Calculations on CsKLi2Se2 (P4mm) with DFT-PBEsol yield a bulk modulus of 20 GPa. With PET-OMAD-S (machine-learned potential), we obtain for CaGe (Cmcm) a bulk modulus of 48 GPa. With SevenNet-0 (machine-learned potential), we obtain for AgIn2AsS2 (I-4m2) a bulk modulus of 46 GPa. With MACE-MPA-0 (machine-learned potential), we obtain for NaAlS2 (R-3m) a bulk modulus of 60 GPa. With SevenNet-l3i5 (machine-learned potential), we obtain for TiV2C2 (R-3m) a bulk modulus of 144 GPa. Calculations on CuAl2AsTe2 (I-4m2) with DFT (LDA) yield a bulk modulus of 68 GPa. With PET-MAD-S 1.6 (machine-learned potential), we obtain for InGaScP3 (P6_3mc) a bulk modulus of 70 GPa. Calculations on In2Ga2AlSb5 (I-4m2) with PET-OMAD-S (machine-learned potential) yield a bulk modulus of 44 GPa. Calculations on MgScIrNi (F-43m) with hybrid DFT (HSE06) yield a bulk modulus of 136 GPa. With DFT-PBEsol, we obtain for Ba2LiMgAu4Zn4 (C2/m) a bulk modulus of 60 GPa. Calculations on RbCO3 (R-3c) with DFT (LDA) yield a bulk modulus of 17 GPa. Calculations on Ti2Al3Ag3 (Pm) with PET-OMat-S (machine-learned potential) (remark: doubtful: the cells may differ in a second way, such as a distortion that only some of them made, so their differences needn't come from the stated change) yield a bulk modulus of 103 GPa. Calculations on CaGa2SiN4 (I-42m) with SevenNet-l3i5 (machine-learned potential) yield a bulk modulus of 143 GPa. With PET-OMat-S (machine-learned potential), we obtain for CoFe2Cu2 (P2/m) a bulk modulus of 161 GPa. With MACE-MPA-0+D3(BJ) (machine-learned potential), we obtain for Ag2N2C2SO (Pm) (remark: doubtful: it relaxed to a cell whose proportions differ from the given one's by over 8%) a bulk modulus of 15 GPa. Calculations on Sc8In (I4/mmm) with DFT-PBEsol yield a bulk modulus of 60 GPa.